Simulation summary

the reaction OH* → H* + O* on Mo(110) by optB88-vdW//rev-vdW-DF2 (remark: the same calculation in rev-vdW-DF2 missed its lab check) → forward activation barrier from the adsorbed reactant 0.70 eV